Compound	Space group	Case	Theory	Remark	Result
NbZrHfN3	Imm2, #44	+1% [100] uniaxial strain	LAK	-	density of states within about 0.2 eV of the Fermi level 0.301 states/eV per atom
Sn2In2Ag	I4mm, #107	biaxial ε∥ = -2.25%, (001) plane	PBE+D3(BJ)	-	density of states within about 0.2 eV of the Fermi level 0.459 states/eV per atom; energy relative to the unstrained cell 2.908 meV/atom; mean in-plane stress, positive in tension -0.436 GPa
WC	P63mc, #186	-	PW91	-	density of states within about 0.2 eV of the Fermi level 0.421 states/eV per atom
MnP-type NiSi	-	biaxial ε∥ = +1%, (001) plane	r2SCAN	-	density of states within about 0.2 eV of the Fermi level 0.236 states/eV per atom; energy relative to the unstrained cell 2.595 meV/atom; mean in-plane stress, positive in tension 3.377 GPa
Se	C2/m, #12	pressurized to 2 GPa	LDA	doubtful	density of states within about 0.2 eV of the Fermi level 0.150 states/eV per atom
HgSbSe2	R-3m, #166	using the HgSbS2 cell parameters	rVV10	-	density of states within about 0.2 eV of the Fermi level 0.467 states/eV per atom; mean Fermi velocity 7.283 10⁵ m/s
Bi2Se3	Immm, #71	-	LDA	doubtful	density of states within about 0.2 eV of the Fermi level 0.569 states/eV per atom
MoHfSe5	I4mm, #107	-	PBEsol	-	density of states within about 0.2 eV of the Fermi level 0.624 states/eV per atom
ReMoS4	P-6m2, #187	-	r2SCAN	-	density of states within about 0.2 eV of the Fermi level 0.597 states/eV per atom
NbTi2HfN4	P2/m, #10	under +1.5% shear between [100] and [010]	PBE	-	density of states within about 0.2 eV of the Fermi level 0.436 states/eV per atom; energy relative to the unstrained cell 1.194 meV/atom; shear stress 2.467 GPa
CuAgZr2Si4	P-4m2, #115	+0.5% [110] uniaxial strain	PBEsol	-	density of states within about 0.2 eV of the Fermi level 0.399 states/eV per atom; energy relative to the unstrained cell 0.313 meV/atom; uniaxial stress, positive in tension 1.216 GPa
TiNbCP	R3m	-	PBEsol	-	density of states within about 0.2 eV of the Fermi level 0.368 states/eV per atom; mean Fermi velocity 3.387 10⁵ m/s; Drude plasma energy (mean over directions) 3.396 eV; Drude plasma energy (in the basal plane) 3.933 eV; Drude plasma energy (along c) 1.914 eV; resistivity times mean free path, ρλ (mean over directions) 16.95 10⁻¹⁶ Ω m²
Hf2V2S3Se5	-	sheet	PBEsol	-	density of states within about 0.2 eV of the Fermi level 0.344 states/eV per atom; spin polarisation near the Fermi level 22.30 %; largest spin moment on one atom 0.925 μB
NbScAs2Cl2	P-6m2, #187	-	MS2	-	density of states within about 0.2 eV of the Fermi level 0.627 states/eV per atom
Mo3Nb2	C2/m, #12	+2% [100] uniaxial strain	r2SCAN	-	density of states within about 0.2 eV of the Fermi level 0.538 states/eV per atom; energy relative to the unstrained cell 3.505 meV/atom; uniaxial stress, positive in tension 3.347 GPa
ZrVSiGe	Pmm2	at 10 GPa	LDA	-	density of states within about 0.2 eV of the Fermi level 0.530 states/eV per atom
GaInSb2N4	P3m1, #156	using the InGaAl2N4 cell parameters	r2SCAN+rVV10	-	density of states within about 0.2 eV of the Fermi level 0.171 states/eV per atom
B1 VC	-	-	SCAN	-	density of states within about 0.2 eV of the Fermi level 0.537 states/eV per atom; mean Fermi velocity 4.913 10⁵ m/s
HgMn	Pm-3m, #221	using the MnPd cell parameters	PBE	-	density of states within about 0.2 eV of the Fermi level 0.861 states/eV per atom; mean Fermi velocity 3.508 10⁵ m/s; spin polarisation near the Fermi level -53.53 %; largest spin moment on one atom 3.205 μB
Pb4Pt	Ccce, #68	using the PtSn4 cell parameters	r2SCAN	-	density of states within about 0.2 eV of the Fermi level 0.342 states/eV per atom
bcc In	-	-	r2SCAN	-	density of states within about 0.2 eV of the Fermi level 0.455 states/eV per atom; elastic constant C11 37.88 GPa; elastic constant C12 45.08 GPa; elastic constant C44 6.11 GPa
3R-NbS2	R3m	-	LDA	-	density of states within about 0.2 eV of the Fermi level 0.842 states/eV per atom; mean Fermi velocity 2.640 10⁵ m/s
NiFe2	C2/m, #12	biaxial ε∥ = -1%, (001) plane	PBEsol	-	density of states within about 0.2 eV of the Fermi level 0.969 states/eV per atom; spin polarisation near the Fermi level -5.76 %; largest spin moment on one atom 2.388 μB; energy relative to the unstrained cell 1.723 meV/atom; mean in-plane stress, positive in tension -2.519 GPa
MnTiSr2O6	P4/mmm, #123	biaxial ε∥ = +0.8%, (001) plane	PBE	not the ground state; doubtful	density of states within about 0.2 eV of the Fermi level 0.104 states/eV per atom; spin polarisation near the Fermi level 54.80 %
SnCuAu2	P-6m2, #187	-	PBEsol	-	density of states within about 0.2 eV of the Fermi level 0.347 states/eV per atom; mean Fermi velocity 9.429 10⁵ m/s
NiCrSb	P-62m, #189	-	PBEsol	-	density of states within about 0.2 eV of the Fermi level 0.454 states/eV per atom; spin polarisation near the Fermi level 11.05 %; largest spin moment on one atom 3.077 μB
Li2NaPb	Fm-3m	-	PBE+SOC	-	density of states within about 0.2 eV of the Fermi level 0.374 states/eV per atom; mean Fermi velocity 5.929 10⁵ m/s
CaF2-type CoSi2	-	+3% (001) biaxial strain, out-of-plane dimension fixed	PBE	-	density of states within about 0.2 eV of the Fermi level 0.384 states/eV per atom; mean Fermi velocity 6.861 10⁵ m/s; energy relative to the unstrained cell 25.46 meV/atom; mean in-plane stress, positive in tension 9.996 GPa
Nb2Ta2C2TeS	Pmm2, #25	+2% [010] uniaxial strain	PBE	-	density of states within about 0.2 eV of the Fermi level 0.314 states/eV per atom; energy relative to the unstrained cell 4.623 meV/atom; uniaxial stress, positive in tension 5.392 GPa
LiDyPd4	F-43m	-2.25% biaxial strain in the (001) plane, other dimensions held	PBEsol	-	density of states within about 0.2 eV of the Fermi level 3.178 states/eV per atom; spin polarisation near the Fermi level -81.65 %; largest spin moment on one atom 4.673 μB; energy relative to the unstrained cell 13.76 meV/atom; mean in-plane stress, positive in tension -6.553 GPa
AlLi2	Cmcm, #63	-	PW91	-	density of states within about 0.2 eV of the Fermi level 0.261 states/eV per atom
4H-Au	P63/mmc	started as P63/mmc	PBE+D3(BJ)+SOC	-	density of states within about 0.2 eV of the Fermi level 0.305 states/eV per atom; mean Fermi velocity 12.32 10⁵ m/s